Q: What does rev-vdW-DF2 give for the band of the skeletal bend at CH bonded to two C and Ru (mixed with the bend of CH bonded to two C and Ru; skeletal bend at Ru bonded to 10 C; the higher in wavenumber of 2 such; one mode per cell) at the reacting site after the step RuCp2 → C10H9Ru* + H* (RuCp2 dissociates at a C-H bond of a ring) on Ir(111), with a quarter layer of O in fcc hollows (2×2) (in-plane cell area of 1.0 nm²) (remark: not checked against measurements; the product may have lower forms)?
A: The infrared intensity (per cell, field normal to the surface) is 0.3 km/mol.

Q: What does LAK on r2SCAN geometries give for an O atom (bonded to 2 In and 1 Zn; 2.84 Å from the defect) at an O vacancy holding one H (charge -1; as H on metal; the missing O was bonded to 3 In and 2 Zn; nearest metals In at 1.8 Å, Zn at 2.1 Å, In at 2.3 Å, In at 2.8 Å and Zn at 2.9 Å) in amorphous oxide of In and Zn in the atomic ratio 1:2 (remark: such values missed their lab check; a learned potential made the glass; it may ionize in a larger cell; metals trap two of the electrons, and in HSE06 such forms are almost never as stable as charge +1)?
A: The quadrupole coupling C_Q of ¹⁷O is 3.10 MHz.